Calculated properties

compound; symmetry; system; theory; remark; result
Sr6PdZn; P-31c; substitutional cobalt on the palladium site, 1/4 substitution; DFT (r2SCAN); -; average DOS within approximately ±0.4 eV of the Fermi level 0.898 states/eV per atom
Ga3AlP2As2; Amm2; neutral arsenic self-interstitial, 32-atom cell, chemical potentials of the pure elements; DFT (r2SCAN); -; ΔE_f 3.6 eV
CdZn3Sn2O8; R-3m; neutral zinc vacancy, 28-atom cell, chemical potentials of the pure elements; hybrid DFT (HSE06); doubtful: it includes the strain energy of another functional's geometry; ΔE_f 7.5 eV
Sc2In2S; R-3m; -; DFT (PBEsol); -; average DOS within approximately ±0.2 eV of the Fermi level 0.641 states/eV per atom
VNi14Ge; P4/mmm; neutral nickel vacancy (site 3 of 5), 32-atom supercell; mBEEF; doubtful; "average DOS within approximately ±0.4 eV of the Fermi level 0.746 states/eV per atom; spin polarisation near the Fermi level -52.24 %; net spin magnetization integrated over the cell 11.96 μB; largest on-site spin moment 1.213 μB"
Cs2KIrH6; Fm-3m; -; DFT-LDA; -; "relative permittivity ε_r (electronic contribution, averaged over directions) 3.694; n_∞ (orientational average) 1.922; extraordinary minus ordinary refractive index 0.000"
La8As3PS4; R-3m; substitutional tellurium on the sulfur site (site 2 of 2), 1/8 substitution; hybrid DFT (HSE06); -; average DOS within approximately ±0.4 eV of the Fermi level 0.319 states/eV per atom
Zr2MnRh; P4/mmm; (110) surface, 11.3 Å film; HISS; -; computed band gap 0.0 eV
RaCa2Sb2; P-3m1; -; HISS+SOC; -; "computed minimum direct band gap 2.311 eV; orientationally averaged effective hole mass (harmonic average) 0.467 m₀"
Hf3RhCo2; P4/mmm; -; hybrid DFT (HSE06); -; "average DOS within approximately ±0.2 eV of the Fermi level 0.407 states/eV per atom; spin polarisation near the Fermi level 51.35 %; largest on-site spin moment 1.753 μB"
ScZn2Ga; P4/mmm; -; DFT (r2SCAN); -; "lattice constant a 4.002 Å; cell length c 4.104 Å"
BaAgTeF; P4/nmm; substitutional lithium on the silver site, 1/8 substitution; hybrid DFT (HSE06); -; "computed widest band gap in the vicinity of the Fermi level 2.570 eV; computed occupied-unoccupied gap 2.570 eV"
Y8Si3PTe4; R-3m; Gd substituting for Y (next to 3 Si and 3 Te), 1 in 16; DFT (PBEsol); -; substitution energy E_sub 0.0 eV
CaLa2YIn8; R3m; -; MACE-MPA-0 (machine-learned potential); -; cell volume per atom 27 Å^3/atom
VCu5Al2; Pmmm; neutral Cu-on-V antisite, 32-atom cell, from the pure elements; DFT (PBEsol); -; ΔE_f -0.2 eV
Ag7In3; C2/m; -; DFT (r2SCAN); -; compression modulus 87 GPa